Crystal	Symmetry	Method	Calculated direct band gap [eV]	experiment
AlN	-	HSE06	5.731	band gap 6.2 eV (2H, direct)
ordered MgTe$_{0.5}$S$_{0.5}$	P$\bar{4}$m2	r2SCAN	2.278	-
cubic Rb$_{2}$Se	-	GW (G0W0@LDA)	3.411	-
GaAl$_{5}$As$_{6}$	P3m1	HSE06@PBE	1.904	-